DFT results

When the Ca2TmNbO6 (100) surface [Imm2, #44] is calculated with r²SCAN (remark: perhaps lowered by a distortion), the surface energy is 0.93 J/m2.

When the (11-20) surface of Cu2InGaO4 [P-3m1] is calculated with r²SCAN, the surface energy is 0.86 J/m2.

We ran r2SCAN+rVV10 on the (01-15) surface of CdZnTeS [R3m] (remark: may be polar) and found that its surface energy is 0.64 J/m2.

When the Al2SnCl8 (11-1) surface [C2/c, #15] is calculated with r2SCAN+rVV10, the surface energy is 0.15 J/m2.

We ran r²SCAN on the In2Ta3Cl9 (010) surface [C2/m, #12] and found that its surface energy is 0.12 J/m2.

When the Y3AsSe2 (131) surface [C2/m, #12] is calculated with r²SCAN, the surface energy is 0.65 J/m2.

When the SmPdSb2 (103) surface [P4/nmm, #129] is calculated with r²SCAN, the surface energy is 0.81 J/m2.

We ran GGA-PBEsol on the Ni3RhGa4 (01-12) surface [R3, #146] (no spin) and found that its surface energy is 1.74 J/m2.